Calculated properties

We ran transition-state theory on optB88-vdW//r²SCAN+rVV10 on the reaction [C2H3O2]* + Zr(NMe2)4 → NMe2* + [C2H3O2]Zr(NMe2)3 (Zr(NMe2)4 = tetrakis(dimethylamido)zirconium) at a full inhibitor layer of acetic acid (bound by AcOH + OH* → C2H3O2* + H2O; 3.4 per nm²), less one molecule per cell, on amorphous SiO<sub>2</sub> with 4.1 OH/nm² (lateral cell area 1.45 nm², under 10 Pa of gas) (remark: not checked against measurements; an unconfirmed saddle; one patch of a glass that a learned potential made; the slab has a lower form; with estimated vibrations) and found that its log10(k/s⁻¹) from the adsorbed state at 250 °C is 10.3.

We ran transition-state theory on rev-vdW-DF2//r²SCAN+rVV10 on the reaction O-H* + Hf(OtBu)4 → O-Hf(OtBu)3* + tBuOH (Hf(OtBu)4 = tetrakis(tert-butoxo)hafnium) at a full inhibitor layer of butylphosphonic acid (bound by BuPO3H2 + OH* → PC4H10O3* + H2O; 3.3 per nm²) on amorphous HfO2 with 6.7 OH per nm² (1.19 nm² cell, gas at 10 Pa) (remark: not checked against measurements; crowded by its periodic images; from a constrained structure, not a true saddle; one patch of a glass that a learned potential made; other bonds change too; with estimated vibrations) and found that its log10(k/s⁻¹) from the adsorbed state at 250 °C is -61.1.

We ran transition-state theory on rev-vdW-DF2//r²SCAN+rVV10 on the reaction [C4H9S]* + InMe3 → Me* + [C4H9S]InMe2* (InMe3 = trimethylindium) at a full inhibitor layer of butanethiol (bound by BuSH → C4H9S* + ½ H2; 5.9 per nm²), less one molecule per cell, on Mo (110), bare (lateral cell area 1.54 nm², under 10 Pa of gas) (remark: not checked against measurements; from a constrained structure, not a true saddle; with estimated vibrations) and found that its log10(k/s⁻¹) from the adsorbed state at 250 °C is 11.2.

We ran transition-state theory on HSE06-D3(BJ)//r²SCAN+rVV10 on the reaction O-H* + MoO2Br2 → O-MoO2Br* + HBr at a full inhibitor layer of aniline (bound by aniline + OH* → C6H6N* + H2O; 4.5 per nm²), less one molecule per cell, on amorphous Al<sub>2</sub>O<sub>3</sub> with 7.2 OH/nm² (lateral cell area 1.11 nm², under 10 Pa of gas) (remark: not checked against measurements; from a constrained structure, not a true saddle; one patch of a glass that a learned potential made; the products lie above the transition state; the slab has a lower form; with estimated vibrations) and found that its log10(k/s⁻¹) from the adsorbed state at 400 °C is 4.3.

We ran transition-state theory on rev-vdW-DF2//r²SCAN+rVV10 on the reaction Ru(tmm)(CO)3 → Ru(tmm)(CO)2* + CO (Ru(tmm)(CO)3 = tricarbonyl(trimethylenemethane)ruthenium) at a full inhibitor layer of butanoic acid (bound by nPrCOOH + NH2* → C4H7O2* + NH3; 4.3 per nm²) on amorphous Si<sub>3</sub>N<sub>4</sub> surface with 4.3 NH<sub>2</sub> nm⁻² and 4.3 NH nm⁻² (lateral cell area 1.16 nm², under 10 Pa of gas) (remark: not checked against measurements; from a constrained structure, not a true saddle; its edge-sharing tetrahedra may be unusually reactive; one patch of a glass that a learned potential made; the slab has a lower form; with estimated vibrations) and found that its log10(k/s⁻¹) from the adsorbed state at 250 °C is -22.1.

When the reaction [C5H9O2]* + Ru(tmm)(CO)3 → [C5H9O2]Ru(tmm)(CO)2* + CO (Ru(tmm)(CO)3 = tricarbonyl(trimethylenemethane)ruthenium) at a full inhibitor layer of pivalic acid (bound by tBuCOOH → C5H9O2* + ½ H2; 3.8 per nm²), less one molecule per cell, on bare Ru(0001) (1.57 nm² cell, gas at 10 Pa) is calculated with transition-state theory on optB88-vdW//r²SCAN+rVV10 (remark: not checked against measurements; from a constrained structure, not a true saddle; the products lie above the transition state; with estimated vibrations), the log10(k/s⁻¹) from the adsorbed state at 250 °C is 3.2.

When the reaction [C3H8N]* + HfCp(NMe2)3 → NMe2* + [C3H8N]Hf(C5H5)(NMe2)2* (HfCp(NMe2)3 = (cyclopentadienyl)tris(dimethylamido)hafnium) at a full inhibitor layer of trimethylamine (bound by NMe3 → C3H8N* + ½ H2; 3.4 per nm²), less one molecule per cell, on W (110), bare (lateral cell area 1.48 nm², under 10 Pa of gas) is calculated with transition-state theory on rev-vdW-DF2//r²SCAN+rVV10 (remark: not checked against measurements; with estimated vibrations), the log10(k/s⁻¹) from the adsorbed state at 250 °C is -18.1.